Calculations on NiFe2Ca4C5 (C2/m) with PBE yield a cell length a of 11.20 Å, a b-axis length of 3.683 Å, a cell parameter along the c axis of 10.06 Å and a lattice parameter β (conventional cell) of 112.1 deg.

Calculations on Ru3NbO8 (Cmmm) (ε_biax = -2% in the (100) plane) with PBE yield a cell length a of 6.744 Å, a b-axis length of 6.650 Å, a cell parameter along the c axis of 5.705 Å, a ρ_calc of 6.803 g/cm3, an average nearest-neighbor distance of 1.952 Å and a shortest O–X distance (X in the first shell) of 1.900 Å.